{"compound": "Si dangling bond (backed by three O) with added SH near the interface of SiO2 on Si0.75Ge0.25(001) strained to Si", "system": "d_int = 3.6 Å (in a-SiO2, from interface #2)", "method": "r2SCAN", "remark": "one site in one model; shallow levels aren't counted; a lower structure may be missing; its depth differs with its charge", "defect charge q stable over the whole Si0.75Ge0.25 bandgap [e]": 0.00}